crystal	space group	case	functional	remark	result
Hf4IrPd	P4/mcc, No. 124	Au_Pd, substituted fraction x = 1/4	DFT (LDA)	-	density of states N(E) averaged over approximately E_F ± 0.4 eV 1.116 states/eV per atom
Ru3Co6Cu5	P3m1, No. 156	Rh_Co (site 5 of 6), 16.7% Rh substitution	DFT (LDA)	doubtful	density of states N(E) averaged over approximately E_F ± 0.4 eV 1.082 states/eV per atom; spin polarization near the Fermi level -13.78 %; total magnetization of the cell 5.125 Bohr magnetons; maximum local spin moment 1.580 Bohr magnetons
Y4Ru2Ag	R-3m	(0001) surface, 7.7 Å film	vdW-DF3-opt2	-	density of states N(E) averaged over approximately E_F ± 0.2 eV 0.585 states/eV per atom
Mo2Al(10-11) surface	P-3m1, No. 164	8.8 Å slab	DFT-PBEsol	-	surface energy 2.60 J/m^2